Simulation summary

MgZn₃Se₃Te (R3m, no. 160), (112̄0) slab, 4.1 Å film; HISS+SOC; theoretical minimum direct band gap 3.747 eV
Hg3SeTe2 (I-4m2), (100) surface, 6.8 Å film; HSE03; theoretical minimum direct band gap 1.096 eV